Computed values

Crystal  Space group  System  Theory  Remark  Result
SnSSe  -  sheet  DFT (PBE)  -  lowest optical-branch frequency at the BZ center (negative for an imaginary mode) 129.2 1/cm
IrCu3Al8  C222  +1% biaxial strain in the (001) plane  DFT (PBE)  -  mean atomic volume 15.4 Å^3/atom
HfSSe  P63mc  -  PBE+D3(BJ)  doubtful  mean atomic volume 23.2 Å^3/atom
CdZnTe2  P-4m2, No. 115  +1.6% uniaxial deformation along [001]  DFT (PBE)  doubtful  average high-frequency dielectric constant 9.747; n∞ (orientational average) 3.122